[r2SCAN] SrNi4GeP2 (P4/mmm, tetragonal): plasma frequency = 4.29 eV, rms Fermi velocity = 4.10 ×10⁵ m/s, resistivity times mean free path = 11.3 ×10⁻¹⁶ Ω m², lowest plasma frequency = 2.44 eV, highest plasma frequency = 4.96 eV, resistivity times mean free path along best axis = 8.49 ×10⁻¹⁶ Ω m²
[r2SCAN] La2MgIr4Ge3 (lanthanum magnesium iridium germanide) (P-4m2, tetragonal): plasma frequency = 3.65 eV, rms Fermi velocity = 3.77 ×10⁵ m/s, resistivity times mean free path = 15.7 ×10⁻¹⁶ Ω m², lowest plasma frequency = 3.21 eV, highest plasma frequency = 3.85 eV, resistivity times mean free path along best axis = 14.8 ×10⁻¹⁶ Ω m²
[r2SCAN] RuAgZn2 intermetallic (P4/mmm, tetragonal): plasma frequency = 4.61 eV, rms Fermi velocity = 5.64 ×10⁵ m/s, resistivity times mean free path = 13.9 ×10⁻¹⁶ Ω m², lowest plasma frequency = 3.84 eV, highest plasma frequency = 4.94 eV, resistivity times mean free path along best axis = 12.0 ×10⁻¹⁶ Ω m²
[r2SCAN] Ag6AuSb (P4/mmm): plasma frequency = 6.31 eV, rms Fermi velocity = 9.85 ×10⁵ m/s, resistivity times mean free path = 12.9 ×10⁻¹⁶ Ω m², lowest plasma frequency = 6.03 eV, highest plasma frequency = 6.83 eV, resistivity times mean free path along best axis = 11.4 ×10⁻¹⁶ Ω m²